orthorhombic PdSeS in P212121, scheme: MBD-FI, parts: layers / HSE06+TS / exfoliation energy in HSE06+TS 17.1 meV/Å²
hexagonal LuPdGa in P-62m / r²SCAN / density 10.44 g/cm³ / energy above competing phases 15 meV/atom / cohesive energy 4.66 eV/atom / states at Fermi level 0.68 per eV per atom
orthorhombic Ba2CdS3 in Pnma / HSE06 / theoretical band gap 3.2 eV
monoclinic ZnRuO4 in P2/c, ISPIN = 1 / r²SCAN / volume 11 Å³ per atom
hexagonal LiBaP in P63/mmc / r²SCAN / volume 26 Å³ per atom
monoclinic BaP3 in C2/m / diffusion Monte Carlo on cohesion (with LDA's fixed nodes, against r2SCAN+rVV10) / correction by diffusion Monte Carlo to the cohesive energy -0.22 eV per atom
triclinic Li2Ca2P6O18·8H2O in P-1 / r2SCAN+rVV10 / bulk modulus 42 GPa
LiPF6 in R-3 / HSE06 / theoretical band gap 10.9 eV
monoclinic SrCaYRuO6 in Pc / r²SCAN / bulk modulus 150 GPa
tetragonal AlSi2P in I-42d / derived from diffusion Monte Carlo on cohesion (with LDA's fixed nodes) and from the RPA on formation and cohesion (on r2SCAN's orbitals) / shortfall of the RPA's cohesive energy 0.13 eV per atom
Ba2(O2)F2 in C2/m / derived from diffusion Monte Carlo on cohesion (with LDA's fixed nodes) and from the RPA on formation and cohesion (on r2SCAN's orbitals) / shortfall of the RPA's cohesive energy 0.18 eV per atom
rhombohedral CdGaSbTe in R3m / HSE06 / energy of formation -0.4 eV per atom